Simulation summary

KNaRbIrH₆ [#216]; DFT-PBEsol; formation enthalpy: -0.3 eV atom⁻¹
Nb₂O₂IBr₃ [#1]; hybrid DFT (HSE06) (remark: doubtful: it includes the strain energy of another functional's geometry); formation enthalpy: -1.7 eV atom⁻¹